First-principles data

| formula | method | remark | maximum possible log10 k∞ at 200 °C, k∞ in s⁻¹ | maximum possible log10 k∞ at 300 °C, k∞ in s⁻¹ | maximum possible log10 k∞ at 400 °C, k∞ in s⁻¹ |
|---|---|---|---|---|---|
| the gas-phase reaction RuBr2 → RuBr + Br | a collision-limit estimate on PBE0-D3(BJ) | not checked against measurements; spin-orbit coupling is treated only roughly | -21.3 | -14.7 | -10.0 |
| gas-phase reaction RhCp(CO)(PEt3) → RhCp(CO) + PEt3 | a collision-limit estimate on ωB97M(2)//PBE0-D3(BJ) | not checked against measurements; a ground state's spin is unsure | -10.8 | -5.4 | -1.6 |